Computed values

With r2SCAN + T-matrix and Boltzmann transport, we obtain for interstitial Ni in beta-Ga2O3 (C2/m) (charge +2, 2 unpaired electrons, no free-carrier scattering, 1e20 defects/cm³, axes b < c < a) (remark: this method missed its lab check on dopants that give free carriers; the defect's scattering is probably a little low; leaves out scattering by the defect's spin or reorientation) an a-axis phonon thermal conductivity at room temperature of 11.1 W/m·K, a lattice thermal conductivity along the b axis at room temperature of 16.8 W/m·K and a lattice contribution to the thermal conductivity normal to both the a and b axes at room temperature of 14.4 W/m·K.
With DD-PBE0 on r2SCAN geometries, we obtain for an extra La atom in amorphous Y2O3 (charge +3, mean over cells) (remark: not checked against measurements; a learned potential made the glass; may be too low, as a lower state was found; a lower path may be missing) an effective migration barrier over 10 Å, measured from the lowest site of 4.95 eV.